rev-vdW-DF2 gives the band of the O-H stretch of weakly hydrogen-bonded OH bonded to Si (2 modes per cell) at the reacting site before the step O-SiMe3* + [AlMe2(OiPr)]2 → O-Al2Me3(OiPr)2* + SiMe4 (earlier: SiMe3(NMe2) binds at O-H and loses NMe2 as HNMe2) on α-cristobalite SiO2(101) with 4.9 single silanols per nm² (1.6 nm² cell) (remark: such values missed their lab check in r2SCAN+rVV10) an intensity-weighted band centre (harmonic) of 3606 cm^-1.